Calculated properties

formula & system & theory & remark & mean length of the stretching bonds [Å] \\
\hline
α-cristobalite SiO2(101) with 4.9 single silanols per nm² & band of the C-H stretch of CH3 bonded to N (the higher in wavenumber of 2 such; 4 modes per cell) at the reacting site after the step O-SiMe3* + Sn(NMe2)4 → O-Sn(NMe2)3* + SiMe3(NMe2) (earlier: SiMe3(NMe2) binds at O-H and loses NMe2 as HNMe2), 1.6 nm² cell & PBEsol & the product may have lower forms & 1.108 \\